Calculated properties

## a-InGaO (In:Ga = 2:1), O atom (bonded to 3 Ga; 2.63 Å from the defect) at interstitial H (charge -1; as H on metal; nearest metals Ga at 1.5 Å, In at 2.5 Å, Ga at 2.6 Å, Ga at 3.1 Å and In at 3.4 Å)
HSE06 on r2SCAN geometries results
remark: such values missed their lab check; a learned potential made the glass; usually not the lowest form at this charge; includes a lasting rearrangement of the glass
¹⁷O quadrupole coupling C_Q (eQV_zz/h): 5.71 MHz

## a-InGaO (In:Ga = 1:5), O atom (bonded to 3 Ga; 3.78 Å from the defect) at an O vacancy (charge +2; the missing O was bonded to 3 Ga; nearest metals Ga at 1.4 Å, Ga at 2.2 Å, Ga at 2.4 Å, Ga at 3.4 Å and Ga at 3.5 Å)
LAK on r2SCAN geometries results
remark: such values missed their lab check; a learned potential made the glass; the structure isn't a minimum in HSE06; includes a lasting rearrangement of the glass
¹⁷O quadrupole coupling C_Q (eQV_zz/h): 5.09 MHz